First-principles data

When ordered Sn₀.₆Si₀.₄ [Imma, No. 74] is calculated with SOGGA, the average DOS within approximately ±0.4 eV of the Fermi level is 0.138 states/eV per atom.
We ran vdW-DF-cx on a (100) film of Ca2Ni2Ge (about 9 Å thick (on the ordered crystal's own axes)) and found that its work function is 1.88 eV.
We ran r²SCAN on the point defect Bi(Mg)⁰ in BiMg₃Rh₃ [R3̄m, No. 166] (28-atom cell) and found that its average DOS within approximately ±0.4 eV of the Fermi level is 0.473 states/eV per atom.
We ran HSE12 on a slab cut parallel to the (100) plane of magnesium tin nitride (about 9 Å thick ({10-10} on the underlying hexagonal axes), with Pb for the outermost Sn) and found that its E_vac − E_VBM is 5.33 eV.
When the point defect Va(Br)⁰ (site 2 of 3) in Br₆Li₂MnTl [P1̄, No. 2] (30-atom cell, from the pure elements) is calculated with WC (remark: doubtful: it includes the strain energy of another functional's geometry), the energy of formation is 1.20 eV.
When Al₁₉Ga₃In₂Sb₂₄ [P31m, No. 157] (close pair) is calculated with r2SCAN+D3(BJ)-ATM, the pair interaction energy (negative = attractive) is 0.076 eV.
When Pt₆TaV [P4/mmm, No. 123] is calculated with r2SCAN+rVV10, the average DOS within approximately ±0.4 eV of the Fermi level is 0.522 states/eV per atom, the near-EF spin polarization is 60.97 % and the largest atomic spin magnetic moment is 2.055 μB.
We ran r²SCAN on Ba₂BiI [R3̄m, No. 166] and found that its cell volume per atom is 47.5 Å³ per atom.